DFT results

w-BN (#186), In_{B}, 1/36 substitution | HSE06 | energy of substitution: 10.19 eV
Ca2SnO4 (#55), vanadium substituting for tin, 1/4 substitution | r²SCAN+rVV10 | energy of substitution: -2.00 eV
InBi (#187), Hg_{In}, 1/18 substitution | r²SCAN (remark: doubtful) | energy of substitution: -0.36 eV
MgLa2MnC (#123), Ge_{C}, 1/6 substitution | BEEF-vdW (remark: doubtful: it includes the strain energy of another functional's geometry) | energy of substitution: 0.55 eV
AgCuAl3 (#164), Pd_{Ag}, 1/8 substitution | HSE06 | energy of substitution: -2.68 eV
ZnP2O4H4 (#51), S_{O} (2-fold site), 1/16 substitution | LDA (remark: doubtful: it includes the strain energy of another functional's geometry) | energy of substitution: 3.14 eV
AgNCO (#11), As_{Ag}, 1/8 substitution | rVV10 | energy of substitution: 1.60 eV
Cu3Au-type PtNi3, Li_{Ni}, 1/24 substitution | PET-OMat-S (machine-learned potential) | energy of substitution: -0.50 eV
Pb2TiNbO6 (#123), Zr_{Ti}, 1/4 substitution | r²SCAN | energy of substitution: -0.32 eV
InGaP2 (#1), Zn_{Ga} (site 2 of 2), 1/8 substitution | r²SCAN | energy of substitution: 1.00 eV
KB2SbO6 (R-3), Mo substituting for Sb, 1 in 4 | HSE06 (remark: doubtful: two programs disagree under PBEsol) | energy of substitution: -1.06 eV
TaW3S5Se3 (#156), Sb_{W} (site 1 of 3), 1/9 substitution | HSE06+D3(BJ) | energy of substitution: 5.09 eV
Cr3Si (#223), Mg_{Si}, 1/8 substitution | PET-OMat-S (machine-learned potential) | energy of substitution: 3.81 eV
LaCoGe3 (#107), Ga_{Ge} (5-fold site), 1/15 substitution | SG4 (remark: doubtful: it includes the strain energy of another functional's geometry) | energy of substitution: 0.17 eV
HfWSi (Pnma), Ni substituting for W, 1 in 8 | PET-OMat-S (machine-learned potential) | energy of substitution: 0.17 eV
Zr4N3 (#2), Mo_{Zr} (5-fold site), 1/16 substitution | r²SCAN | energy of substitution: 3.11 eV
awaruite (Ni3Fe), Ru_{Fe}, 1/8 substitution | SevenNet-0 (machine-learned potential) | energy of substitution: 0.85 eV
MgCd4S3Se2 (#8), Mn_{Cd} (next to 4 Se), 1/12 substitution | r²SCAN+rVV10 | energy of substitution: -0.46 eV
Pd2AgS3 (P-3m1), Cl substituting for S, 1 in 18 | mBEEF (remark: doubtful: it includes the strain energy of another functional's geometry) | energy of substitution: -0.36 eV
scrutinyite (PbO2), In_{Pb}, 1/8 substitution | HSE06 (remark: doubtful: it includes the strain energy of another functional's geometry) | energy of substitution: -0.18 eV
TaNbW2C3 (#160), N_{C} (site 3 of 3), 1/12 substitution | SOGGA (remark: doubtful: it includes the strain energy of another functional's geometry) | energy of substitution: -0.89 eV
B-type Sc2O3 (#12), P_{O} (site 3 of 5), 1/27 substitution | MACE-MPA-0 (machine-learned potential) | energy of substitution: 7.69 eV
Ba2Al4Si3Ge (C222), Sb substituting for Si (5-fold site), 1 in 9 | HSE06 | energy of substitution: -0.12 eV
BaSrRhGe (#160), Hf_{Sr}, 1/7 substitution | rev-vdW-DF2 (remark: doubtful: it includes the strain energy of another functional's geometry) | energy of substitution: 0.60 eV
cubic SnO2 (#205), Lu_{Sn}, 1/8 substitution | SevenNet-l3i5+D3(BJ) (machine-learned potential) | energy of substitution: -3.98 eV
Hf2PtS3Se3, Bi_{Se} (site 1 of 3) in a sheet, 1/9 substitution | PBEsol | energy of substitution: 1.66 eV
Ru2AlSi (#123), Fe_{Ru}, 1/16 substitution | r²SCAN+rVV10 | energy of substitution: 1.20 eV
Sc2Pd5Al (#55), Cd_{Pd} (next to 2 Al, 7 Pd and 4 Sc), 1/20 substitution | PBEsol | energy of substitution: 1.98 eV
HfPtS2Se2 (#164), Sb_{Se}, 1/8 substitution | r²SCAN+rVV10 | energy of substitution: 1.04 eV
chalcopyrite ZnGeAs2, Ti_{Zn}, 1/8 substitution | r²SCAN | energy of substitution: 0.43 eV
Na2CdSnS4 (#82), Sr_{Na} (site 2 of 2), 1/8 substitution | HSE06 (remark: doubtful: it includes the strain energy of another functional's geometry) | energy of substitution: -0.27 eV
NbVFe2 (#123), Ti_{V}, 1/8 substitution | r²SCAN (remark: doubtful) | energy of substitution: -0.25 eV